Calculated properties

PdCuSn2 (space group P-3m1) by r2SCAN => N(EF) 0.31 per eV per atom
YScW4 (space group F-43m) by r2SCAN => small-sphere absorption in water over the 400–700 nm range 12 μm²/μm³, small-sphere absorption in water over the 700–1350 nm range 5.4 μm²/μm³
Rb2Mg3HgF12 (space group R-3m) by r²SCAN shifted to the HSE06 gap => n⊥c (λ = 589 nm) 2.30, nc(589 nm) 2.50
KYSiS4 (space group P2_1) by r2SCAN => ratio of bulk to shear moduli (K/G) 1.66, longitudinal speed of sound 4.26 km s⁻¹, sound velocity vT (shear mode) 2.46 km s⁻¹, average acoustic velocity 2.73 km s⁻¹, ΘD 279 K, theoretical minimum κL 0.60 W m⁻¹ K⁻¹
B11 TiAu by r2SCAN => formation enthalpy -0.47 eV atom⁻¹
Nb6Si5 (space group Ibam) by r2SCAN => formation enthalpy -0.63 eV atom⁻¹
CaAlB14 (space group Imma) by r2SCAN => volume per atom 8.0 A^3/atom
Ag3Au4Ge (space group I4/mmm) by r2SCAN => volume per atom 17.5 A^3/atom